Simulation summary

| compound | case | method | remark | result |
|---|---|---|---|---|
| Pb-substituted m-phase HfO2 (P21/c) with a Pb cation fraction of 6.25% and a compensating O-vacancy fraction of 3.12% | unstressed, disorder represented by a single Hf30Pb2O62 quasirandom cell | r²SCAN+rVV10 | - | ECN of Pb 4.2; mean bond length at Pb sites 2.329 Å; ECN of Hf 6.6; mean bond length at Hf sites 2.121 Å; ECN of O 3.3; mean bond length at O sites 2.125 Å |
| rutile cell of 16 TiO2 formula units with 1 Ti replaced with Pb and 1 O atom removed | most stable configuration found, cell and ions fully relaxed, Cm symmetry | r²SCAN+rVV10 | not checked against measurements; the rutile cell is partly reconstructed; the rutile cell can't hold a distortion that may lower it | ECoN(Pb) 4.3; maximum atomic displacement of Pb relative to its ideal position 0.91 Å; maximum atomic displacement of O relative to its ideal position 0.17 Å |
| Pb-substituted m-phase HfO2 (P21/c) with a Pb cation fraction of 9.38% and a compensating O-vacancy fraction of 4.69% | unstressed, disorder represented by a single Hf29Pb3O61 quasirandom cell | r²SCAN+rVV10 | - | ECN of Pb 4.8; mean bond length at Pb sites 2.377 Å; ECN of Hf 6.4; mean bond length at Hf sites 2.117 Å; ECN of O 3.3; mean bond length at O sites 2.123 Å |
| anatase TiO2:Pb (2 Pb replacing Ti, 2 O vacancies, 8-formula-unit cell) | lowest-energy arrangement identified, zero stress, space group P-1 | GGA-PBEsol | not checked against measurements; the anatase cell is probably only metastable | ECoN(Pb) 5.2; maximum atomic displacement of Pb relative to its ideal position 0.81 Å; maximum atomic displacement of O relative to its ideal position 1.55 Å |